First-principles data

C6H5BrN2 (P-1); rVV10; calculated minimum vertical band gap: 1.809 eV
cubic spinel cobalt ferrite, under 3 GPa pressure; DFT (r2SCAN); volume per atom: 10.6 Å³ per atom
SnCd4Se4Te (R3m); optPBE-vdW; near-Fermi-level density of states (DOS, window half-width ≈ 0.2 eV): 0.146 states/eV per atom
ZrV2C2 (Immm); MACE-MPA-0 (machine-learned potential) (remark: without LO-TO splitting); highest optical phonon frequency at Γ: 592 cm-1
epsilon-titanium(II) oxide, biaxially strained by +1.5% in the (0001) plane; DFT (PBEsol) (remark: doubtful: the average over energy may be far from the value at the Fermi level itself, and can even change the other way); near-Fermi-level density of states (DOS, window half-width ≈ 0.2 eV): 0.148 states/eV per atom
CsMg2Zn2Bi3 (R-3m); DFT (r2SCAN); density ρ: 6.048 g/cm3; average distance from each atom to its closest neighbor: 2.945 angstrom; a-axis length: 4.650 angstrom; unit-cell parameter c: 41.31 angstrom; mean distance d_avg of the 6 nearest atoms from the Cs site: 3.897 angstrom
HgCd2SSe2 (Imm2); DFT (r2SCAN); bulk modulus K: 54 GPa
In3AlP2Sb2 (Pm); PET-MAD-S 1.6 (machine-learned potential); bulk modulus K: 54 GPa
SiSn (P-4m2); DFT (PBEsol); second-order elastic constant C33: 96.92 GPa; second-order elastic constant C44: 42.39 GPa; ν_VRH: 0.264; Vickers hardness HV from an empirical formula: 5.184 GPa; longitudinal acoustic velocity (polycrystalline average): 4.843 km s⁻¹; transverse wave speed cT in a polycrystalline solid: 2.741 km s⁻¹
Hf2Nb3AlN6 (Amm2); hybrid DFT (HSE06); volume per atom: 10.6 Å³ per atom
SrCaAsN (Cmcm); optB88-vdW; near-Fermi-level density of states (DOS, window half-width ≈ 0.2 eV): 0.350 states/eV per atom
Sn3Se4Te2 (P3m1); r2SCAN+D3(BJ); volume per atom: 28.0 Å³ per atom
C9H6FeO8 (P-1), under 1 GPa pressure; r2SCAN+D3(BJ); frequency of the lowest Γ-point optical mode (negative values denote imaginary frequencies): 40.05 cm-1
BaAl2SnO6 (P4/mmm), under 4 GPa pressure; DFT (LDA); near-Fermi-level density of states (DOS, window half-width ≈ 0.2 eV): 0.211 states/eV per atom
Be2SnGePAs3 (P1); hybrid DFT (HSE06); a-axis length: 5.440 angstrom; cell length b: 5.442 angstrom; unit-cell parameter c: 6.681 angstrom; density ρ: 4.770 g/cm3; average distance from each atom to its closest neighbor: 2.270 angstrom; shortest Ge–neighbor distance in the first coordination shell: 2.360 angstrom
Ti5C6 (Cmmm); DFT (r2SCAN); volume per atom: 10.1 Å³ per atom
MnCoGe (I4mm); DFT (r2SCAN) (remark: doubtful: it relaxed to a cell whose proportions differ from the given one's by over 8%); bulk modulus K: 110 GPa
WPtCu (I4mm); DFT (PBEsol); optical reflectance for 589 nm light: 49.56 %; optical constant n at 589 nm: 3.119; optical constant n at 193 nm: 1.371; k at 193 nm: 2.269
C8H8O2Se2 (P-1); HSE06+D3; calculated minimum vertical band gap: 1.896 eV
H8Mn3P2O12 (P21/c); TPSSh (remark: not the ground state); calculated band-gap energy: 3.90 eV
Nb2C (P-3m1); BLYP; near-Fermi-level density of states (DOS, window half-width ≈ 0.2 eV): 0.506 states/eV per atom; mean Fermi speed: 2.844 10⁵ m/s
C4H6N4O4 (R-3), under 2 GPa pressure; r2SCAN+D3(BJ); calculated band-gap energy: 3.15 eV
C4H8N2O2Se (P-1), biaxially strained by -1% in the (010) plane; r2SCAN+D3(BJ)-ATM (remark: doubtful: the cell may not be fully relaxed); electron effective mass: 4.03 m₀
CaSrTi2O6 (P4/mmm); DFT (PBEsol); volume per atom: 11.6 Å³ per atom
WIrNi4 (F-43m), -1% biaxial strain in the (001) plane; OFR2; calculated band-gap energy: 0.00 eV
Ge3Si3N8 (R3); SCAN+rVV10; electron effective mass: 0.35 m₀
Sc3Pd2In4 (P-6); PET-OMAD-S (machine-learned potential) (remark: without LO-TO splitting); highest optical phonon frequency at Γ: 208 cm-1
NiZn7 (Fm-3m), -3.6% biaxial strain in the (111) plane; PET-OMAD-S (machine-learned potential); strain energy: 18.90 meV per atom; ⟨σ∥⟩ (tension positive): -7.752 GPa
Ni8AuCuSn2 (P3m1); hybrid DFT (HSE06); calculated band-gap energy: 0.00 eV
MoRh6Ga (P4/mmm); DFT (PBEsol); volume per atom: 13.7 Å³ per atom
HgInAs (C2/m), uniaxial strain ε = +1.2% along [001]; DFT (LDA); near-Fermi-level density of states (DOS, window half-width ≈ 0.2 eV): 0.301 states/eV per atom
YAgGa (C2/m); DFT (r2SCAN); a-axis length: 10.50 angstrom; cell length b: 4.507 angstrom; unit-cell parameter c: 7.187 angstrom; density ρ: 7.021 g/cm3; average distance from each atom to its closest neighbor: 2.741 angstrom; β (conventional cell): 132.2 degrees